First-principles data

## one Mo adatom at the A step of Zr(0001), the step with a square microfacet
transition-state theory on RPBE with PBEsol's prefactor results
remark: the same calculation in r2SCAN+rVV10 missed its lab check on barriers; the program warned about an electronic state; the slab's magnetism may be an artefact; the prefactor is assumed, and may be tenfold off; only a scale, as the barrier is under 3 kT
step-down hop rate per path at 100 °C: 3e+11 s⁻¹
step-down hop rate per path at 250 °C: 6.3e+11 s⁻¹
step-down hop rate per path at 400 °C: 9.4e+11 s⁻¹

## single Co adatom at a close-packed step of fcc Co(100)
transition-state theory on RPBE results
remark: the same calculation in r2SCAN+rVV10 missed its lab check on barriers
step-down hop rate per path at 25 °C: 4.8e-06 s⁻¹
step-down hop rate per path at 100 °C: 0.019 s⁻¹
step-down hop rate per path at 250 °C: 250 s⁻¹
step-down hop rate per path at 400 °C: 47000 s⁻¹

## one Au adatom at the A step of Os(0001), the step with a square microfacet
transition-state theory on RPBE with r²SCAN+rVV10's prefactor results
remark: the same calculation in r2SCAN+rVV10 missed its lab check on barriers; only a scale, as the barrier is under 3 kT
step-down hop rate per path at 25 °C: 1.9e+11 s⁻¹
step-down hop rate per path at 100 °C: 2.8e+11 s⁻¹
step-down hop rate per path at 250 °C: 4.1e+11 s⁻¹
step-down hop rate per path at 400 °C: 5.2e+11 s⁻¹

## single W atom adsorbed at the B step edge (triangular microfacet) of Ir(111)
transition-state theory on PBEsol with r²SCAN+rVV10's prefactor results
remark: the same calculation in r2SCAN+rVV10 missed its lab check on barriers; the adatom is metastable, as it's lower once it enters or rearranges the surface
step-down hop rate per path at 25 °C: 16 s⁻¹
step-down hop rate per path at 100 °C: 2800 s⁻¹
step-down hop rate per path at 250 °C: 1e+06 s⁻¹
step-down hop rate per path at 400 °C: 2.7e+07 s⁻¹